Simulation summary

reaction Ru(chd)(CO)3* → Ru(CO)3* + chd* on Ru(0001) precovered with 10.1 H per nm², 1.59 nm² cell, chd: 1,3-cyclohexadiene by r²SCAN+rVV10//rev-vdW-DF2 (remark: the same calculation in rev-vdW-DF2 missed its lab check on clean surfaces' barriers; the barrier may be too high, as the path starts above the reactants' lowest state; the search may have missed a lower arrangement of the layer; only an estimate, as no saddle converged; the clean surface's value is doubtful) -> energy of the transition state less that on the clean surface, both relative to the gas 0.74 eV
bond-breaking step NH3* → NH2* + hydrogen adatom on molybdenum (110) with a preadsorbed (CH3)3CN density of 2.9 nm⁻², 1.75 nm² cell by RPBE//rev-vdW-DF2 (remark: the clean surface's cell may differ in width) -> energy of the transition state less that on the clean surface, both relative to the gas 0.39 eV